DFT results

Crystal  Symmetry  Functional  Result
trigonal PbSnSb2Te2  P3m1  r2SCAN+rVV10  volumetric mass density 7.01 g/cm³; energy relative to the most stable decomposition products 36 meV/atom; energy of cohesion 3.08 eV/atom
monoclinic As3Se4  C2/m  r2SCAN+rVV10  volumetric mass density 5.54 g/cm³; energy relative to the most stable decomposition products 123 meV/atom; energy of cohesion 2.86 eV/atom; electronic DOS g(E_F) 0.23 per eV per atom